Simulation summary

SiHCl<sub>3</sub> on Si-terminated tetragonal MoSi<sub>2</sub>(112)
functional: detailed balance with unit sticking on r2SCAN+rVV10//rev-vdW-DF2
remark: the same calculation in rev-vdW-DF2 missed its lab check on binding energies
log10 of the rate constant for desorption in s⁻¹ at 200 °C: 12.2
log10 of the rate constant for desorption in s⁻¹ at 300 °C: 12.7
log10 of the rate constant for desorption in s⁻¹ at 400 °C: 13.1

Ru(EtCp)2 adsorbed on Al-terminated RuAl(100)
functional: detailed balance with unit sticking on optB88-vdW//rev-vdW-DF2
remark: the same calculation in rev-vdW-DF2 missed its lab check on binding energies
log10 of the rate constant for desorption in s⁻¹ at 200 °C: 8.7
log10 of the rate constant for desorption in s⁻¹ at 300 °C: 10.2
log10 of the rate constant for desorption in s⁻¹ at 400 °C: 11.2

SiCl3N(CH3)2 adsorbed on Si/Ti-terminated C54-TiSi2(131) (axes a < b < c)
functional: detailed balance with unit sticking on rev-vdW-DF2
remark: this method missed its lab check on binding energies
log10 of the rate constant for desorption in s⁻¹ at 200 °C: 6.5
log10 of the rate constant for desorption in s⁻¹ at 300 °C: 8.6
log10 of the rate constant for desorption in s⁻¹ at 400 °C: 10.0

cyclo-CH<sub>2</sub>CH<sub>2</sub>CH<sub>2</sub>CHCH_ads at the Mo(110) surface
functional: detailed balance with unit sticking on r2SCAN+rVV10//rev-vdW-DF2
remark: the same calculation in rev-vdW-DF2 missed its lab check on binding energies
log10 of the rate constant for desorption in s⁻¹ at 200 °C: -4.5
log10 of the rate constant for desorption in s⁻¹ at 300 °C: -0.6
log10 of the rate constant for desorption in s⁻¹ at 400 °C: 2.1

O<sub>2</sub> on Co/Si-terminated CoSi<sub>2</sub>(110)
functional: detailed balance with unit sticking on optB88-vdW//rev-vdW-DF2
remark: the same calculation in rev-vdW-DF2 missed its lab check on binding energies
log10 of the rate constant for desorption in s⁻¹ at 200 °C: -16.9
log10 of the rate constant for desorption in s⁻¹ at 300 °C: -11.1
log10 of the rate constant for desorption in s⁻¹ at 400 °C: -7.1

HCHO adsorbed on Ru(10-15)
functional: detailed balance with unit sticking on rev-vdW-DF2
remark: this method missed its lab check on binding energies
log10 of the rate constant for desorption in s⁻¹ at 200 °C: -2.0
log10 of the rate constant for desorption in s⁻¹ at 300 °C: 1.2
log10 of the rate constant for desorption in s⁻¹ at 400 °C: 3.4

CH<sub>3</sub>NH<sub>2</sub>(ads) on Al<sub>3</sub>Ti(110) with Al termination
functional: detailed balance with unit sticking on r2SCAN+rVV10//rev-vdW-DF2
remark: the same calculation in rev-vdW-DF2 missed its lab check on binding energies
log10 of the rate constant for desorption in s⁻¹ at 200 °C: 5.2
log10 of the rate constant for desorption in s⁻¹ at 300 °C: 7.1
log10 of the rate constant for desorption in s⁻¹ at 400 °C: 8.4

RhCl(CO)<sub>2</sub> on Rh(211)
functional: detailed balance with unit sticking on rev-vdW-DF2
remark: this method missed its lab check on binding energies; some starts fell apart, so it may be short-lived
log10 of the rate constant for desorption in s⁻¹ at 200 °C: -28.6
log10 of the rate constant for desorption in s⁻¹ at 300 °C: -20.6
log10 of the rate constant for desorption in s⁻¹ at 400 °C: -15.0